DFT results

At the HSE06 level, a defect pair of a S atom occupying an O lattice site and a W atom occupying a Hf lattice site in monoclinic HfO₂ (remark: S_O–W_Hf(+6) may not be converged; the host may rearrange around S_O–W_Hf(+6); a level of S_O–W_Hf may be missing) shows a net spin moment (charge +6) of 0 μB.